Compound & Case & Method & Remark & Infrared intensity per cell for polarization perpendicular to the surface [km/mol] \\
\hline
α-cristobalite SiO2(101) with a single-silanol density of 4.9 nm⁻² & band of the Si-O stretch of OH bonded to Si (mixed with the bend of OH bonded to Si; motion of the slab's own bonds; 8 modes per cell) at the reacting site after the step O-MoOCl3* + H2O → O-MoOCl2(OH)* + HCl (earlier: MoOCl4 binds at O-H and loses Cl as HCl), 1.6 nm² cell & GGA-PBEsol & not checked against measurements; the product may have lower forms & 260 \\
bare β-Si3N4(0001) & band of the N-C stretch of CH2 bonded to C and N (the 4th highest in wavenumber of 4 such; one mode per cell) at the reacting site after the step Hf(NEtMe)4 → Hf(NEtMe)3* + NEtMe*, 1.5 nm² cell & rev-vdW-DF2 & not checked against measurements; the product may have lower forms & 2.8 \\
adsorbate-free Si(001)-(2x1) & band of the rock of BH2 bonded to C and Si (mixed with the antisymmetric Si-C stretch of C bonded to B and three Si; one mode per cell) at the reacting site after the step BH3(g) → BH2* + H* (at the two atoms of one dimer (bare Si and bare C)), 2.4 nm² cell & r2SCAN+rVV10 & not checked against measurements; the product may have lower forms & 0.0 \\